At the PBEsol level, TaNbWMo (P4mm) shows an E_f of -0.1 eV/atom.
At the mTASK level, CdHgZn2Se4 (Pm) (remark: doubtful) shows a hole effective mass (harmonic mean over directions) of 0.336 m₀.
According to optPBE-vdW, the neutral H interstitial in FeCo2PtN (P4/mmm) (30-atom cell, μ_i = μ_i(pure element)) (remark: doubtful: it includes the strain energy of another functional's geometry) has an E_f of 0.4 eV.
According to PBEsol+DMFT, a Na atom occupying a Zr lattice site in Co2ZrSi2 (I4/mmm) (1 out of 5) has a maximum PM-phase persistent d-shell moment of 0.094 μ_B and a maximum equal-time d-shell moment of 1.355 μ_B.
According to HSE06, a (10-10) film of LiYCu2P2 (t ≈ 14 Å, outermost Cu atoms replaced with Au) has a workfunction of 4.4 eV.
At the PBEsol level, the neutral Zn self-interstitial in ScNiZn3 (Pm-3m) (30-atom cell, μ_i = μ_i(pure element)) shows an E_f of 0.8 eV.
At the LDA level, the neutral Ag self-interstitial in CaPd2Ag4 (I4/mmm) (28-atom cell, μ_i = μ_i(pure element)) (remark: doubtful: it includes the strain energy of another functional's geometry) shows an E_f of 2.0 eV.
At the rVV10 level, a neutral Sn vacancy (site 1 of 5) in ordered SnS1.2Se0.8 (P3m1) (45-atom cell, μ_i = μ_i(pure element)) shows an E_f of 4.0 eV.